First-principles data

trigonal PdAs<sub>2</sub>O<sub>6</sub> (P-31m), (11-20) face, 7.3 Å slab
functional: r2SCAN
calculated E<sub>g</sub> (direct): 0.445 eV

orthorhombic TaW<sub>3</sub>S<sub>2</sub>Se<sub>6</sub> (Pmm2), bromine replacing selenium (BrSe) (site 1 of 3), 1 in every 12 substituted
functional: PET-OMat-S (machine-learned potential)
remark: doubtful: it includes the strain energy of another functional's geometry
substitutional energy: 1.03 eV